{"compound": "RaAs2O6(10-11) surface", "space_group": "P-31m", "system": "10.4 Å slab", "method": "r²SCAN", "ionization energy [eV]": 6.9}
{"compound": "AgMnO2(010) surface", "space_group": "C2/m", "system": "8.6 Å slab", "method": "HSE06", "remark": "not the ground state", "ionization energy [eV]": 5.2}
{"compound": "Bi2Sb4S4Te5", "space_group": "Cm", "method": "HSE06+D3(BJ)", "theoretical E_gap [eV]": 0.4}
{"compound": "Ta3WMo2", "space_group": "P4/mmm", "system": "(110) surface, 9.0 Å film", "method": "vdW-DF", "workfunction [eV]": 4.2}